DFT results

Formula & System & Functional & Remark & log10 of the uptake rate ratio, TiN(100) versus SiO$_{2}$, 150 °C \\
\hline
bare TiN(100) surface versus an amorphous SiO$_{2}$ surface with 4.1 OH per nm² & initial uptake of tricarbonyl(trimethylenemethane)ruthenium after the inhibitor acetylacetone (enol) (100 Pa; a layer with a one-molecule gap in each cell wherever it stays), p$_{precursor}$ = 10 Pa & transition-state theory on r2SCAN+rVV10 (no better than guessing on published processes) & this method missed its lab check on sticking probabilities; first steps on ideal surfaces, not a film's selectivity; one patch of a glass that a learned potential made; the reference surface relaxed to a lower form; the slab has a lower form; this approach missed its lab check on selectivity; uptake on TiN(100) may be too low & -22.3 \\